(1 1 0) Ti4TaN4 surface (space group I4/m), top layer Ta, then TiN and, on the other side, top layer TiN, then TiN and TiN
functional: r2SCAN
average surface energy of the two slab faces: 2.76 J/m^2
mean direction-averaged surface stress (tensile positive): 2.0 N/m

(1 1 0) Sc2AlSi2 surface (space group P4/mbm), top layer Sc, then 2 Al and, on the other side, top layer Si, then Sc2Si2
functional: r2SCAN
average surface energy of the two slab faces: 1.46 J/m^2
mean direction-averaged surface stress (tensile positive): 1.7 N/m

(0 0 1) WN surface (space group Cm), top layer N, then W and, on the other side, top layer W, then N
functional: r2SCAN
average surface energy of the two slab faces: 2.70 J/m^2
mean direction-averaged surface stress (tensile positive): 4.1 N/m

YIrO5 (space group C2/c), (001) surface, ending in YO over O and, on the other side, ending in O over O and Ir
functional: r2SCAN
average surface energy of the two slab faces: 0.97 J/m^2
mean direction-averaged surface stress (tensile positive): -0.3 N/m

(-1 1 2) Y11Nb3O24 surface (space group P1), top layer O, then 5 O and, on the other side, top layer O, then 3 O
functional: r2SCAN
average surface energy of the two slab faces: 0.93 J/m^2
energy of occupied surface states above the valence band maximum: 0.50 eV
mean direction-averaged surface stress (tensile positive): 1.8 N/m

(10-11) Ti6O2N surface (space group P-31m), top layer Ti, then Ti and, on the other side, top layer Ti, then O, Ti and N
functional: r2SCAN
average surface energy of the two slab faces: 2.17 J/m^2
mean direction-averaged surface stress (tensile positive): 1.2 N/m

(1 1 0) HgZn2Te3 surface (space group Cc), top layer Te, then Zn and Te and, on the other side, top layer Hg, then Te and Hg
functional: r2SCAN+rVV10
average surface energy of the two slab faces: 0.53 J/m^2
mean direction-averaged surface stress (tensile positive): 0.1 N/m

(0001) Mo6Fe7 surface (space group R-3m), top layer 2 Mo, then Mo and, on the other side, top layer Mo, then 3 Fe
functional: r2SCAN
average surface energy of the two slab faces: 2.86 J/m^2
mean direction-averaged surface stress (tensile positive): 2.5 N/m

Yb2Ge (space group Pnma), (100) surface, ending in Yb over Yb and, on the other side, ending in Yb over 2 Ge
functional: r2SCAN
average surface energy of the two slab faces: 0.97 J/m^2
mean direction-averaged surface stress (tensile positive): 1.3 N/m

NiCr3(SO4)6 (space group R3), (10-11) surface, ending in O (out of SO) over O, S (out of SO) and O and, on the other side, ending in O (out of SO) over Ni, S (out of SO) and 2 O
functional: r2SCAN
average surface energy of the two slab faces: 0.96 J/m^2
mean direction-averaged surface stress (tensile positive): -0.1 N/m

(0 1 1) La5AuSe4 surface (space group Immm), top layer Au, then La and, on the other side, top layer La, then Se, La, Se, La, Se, La and Se
functional: r2SCAN+rVV10
average surface energy of the two slab faces: 1.04 J/m^2
mean direction-averaged surface stress (tensile positive): 0.7 N/m

(1 0 1) Gd5Y3O12 surface (space group I2_12_12_1), top layer YO3, then 2 Gd and, on the other side, top layer GdO2, then O
functional: r2SCAN
average surface energy of the two slab faces: 1.27 J/m^2
energy of occupied surface states above the valence band maximum: 0.30 eV
surface LUMO depth below the bulk conduction band minimum: 0.51 eV
mean direction-averaged surface stress (tensile positive): 0.2 N/m

(1 1 0) Zr2Cr3Mn surface (space group C2/m), top layer Zr, then Cr and, on the other side, top layer Cr2Mn, then Zr
functional: r2SCAN
average surface energy of the two slab faces: 2.03 J/m^2
mean direction-averaged surface stress (tensile positive): 0.1 N/m

PtN2 (space group Pa-3), (110) surface, ending in PtN2 (out of Pt2N2) over N and, on the other side, ending in N over Pt (out of Pt2N2) and N
functional: r2SCAN
average surface energy of the two slab faces: 2.79 J/m^2
mean direction-averaged surface stress (tensile positive): -0.4 N/m

(1 0 0) LaMn7O12 surface (space group Im-3), top layer a half layer of O, then 2 O and 4 Mn and, on the other side, top layer a half layer of O, then LaMn3O4
functional: r2SCAN
average surface energy of the two slab faces: 1.50 J/m^2
mean direction-averaged surface stress (tensile positive): 2.4 N/m

(1 1 0) tetragonal Fe2B surface (space group I4/mcm), top layer Fe, then 2 B and, on the other side, top layer 2 Fe, then Fe
functional: r2SCAN
average surface energy of the two slab faces: 3.05 J/m^2
mean direction-averaged surface stress (tensile positive): 2.1 N/m